initially bare rutile GeO2(110), after replacing 5.6 O per nm² by 2 Br each, 1.07 nm² cell; r²SCAN+rVV10 (remark: a rebuilt layer, which a real surface needn't reach; sensitive to the slab's thickness); highest occupied state of the slab's upper half relative to the vacuum level: -7.28 eV; conduction band minimum of the slab's upper half relative to vacuum: -4.24 eV
initially bare α-MoO3(010), after replacing 3.1 O per nm² by 2 Cl each, 1.29 nm² cell; HSE06//r²SCAN+rVV10 (remark: a rebuilt layer, which a real surface needn't reach; the slab may be too thin); highest occupied state of the slab's upper half relative to the vacuum level: -8.88 eV; conduction band minimum of the slab's upper half relative to vacuum: -5.87 eV
GaN(10-10), with one NH2 on each top Ga and one H on each top N, after replacing 4.1 NH2 per nm² by Cl, 0.99 nm² cell; r²SCAN+rVV10; highest occupied state of the slab's upper half relative to the vacuum level: -6.06 eV; conduction band minimum of the slab's upper half relative to vacuum: -3.28 eV
β-phase Si$_{3}$N$_{4}$(10$\bar{1}$0) with 4.5 NH$_{2}$ and 4.5 NH per nm² and 6.0 HCl per nm² adsorbed on it, 1.32 nm² surface cell; r²SCAN+rVV10; highest occupied state of the slab's upper half relative to the vacuum level: -5.57 eV; conduction band minimum of the slab's upper half relative to vacuum: -1.00 eV
Ge(100)-(2×1), with one H on each dimer atom, after replacing 1.6 H per nm² by Br, 1.28 nm² cell; r²SCAN+rVV10 (remark: this method missed its lab check on level shifts); highest occupied state of the slab's upper half relative to the vacuum level: -5.46 eV; conduction band minimum of the slab's upper half relative to vacuum: -4.08 eV
initially bare diamond(100), with symmetric dimers (2×1), after adsorbing 1.0 HF per nm², 1.01 nm² cell; HSE06//r²SCAN+rVV10 (remark: r2SCAN+rVV10 missed its lab check on level shifts; r2SCAN+rVV10's magnetism here may be an artefact); highest occupied state of the slab's upper half relative to the vacuum level: -6.35 eV; conduction band minimum of the slab's upper half relative to vacuum: -3.75 eV